First-principles data

formula & symmetry & method & volume [Å³ per atom] \\
\hline
C$_{9}$H$_{7}$Sb$_{3}$ & No. 2 & rVV10 & 12.7 \\